DFT results

formula & symmetry & system & method & remark & surface energy γ [J m⁻²] \\
\hline
(010)-oriented PbMg$_7$PdSn$_{15}$O$_{40}$ surface & Pm & - & DFT-r2SCAN & may be polar & 0.9 \\
RbBa6SrBi3Te3 & R3 & (13-41) surface & r2SCAN+rVV10 & - & 0.6 \\
(100)-oriented W$_2$AlGeSi$_2$ surface & Aem2 & - & DFT-r2SCAN & - & 2.3 \\
(310)-oriented SnGe$_{25}$Si$_{14}$ surface & P$\bar{4}$ & - & DFT-r2SCAN & may be polar & 1.3 \\
(10$\bar{1}$2)-oriented HfTi$_2$ surface & P6/mmm & - & DFT-r2SCAN & - & 2.1 \\
(310)-oriented tetragonal pentamolybdenum trisilicide surface & I4/mcm & - & DFT-r2SCAN & - & 2.7 \\
(40$\bar{1}$)-oriented Lu$_{12}$Zr$_{10}$GeSiO$_{42}$ surface & Cm & - & DFT-r2SCAN & may be polar & 1.4 \\
(101)-oriented PdPtCdSn surface & Cmcm & - & DFT-PBEsol & - & 1.1 \\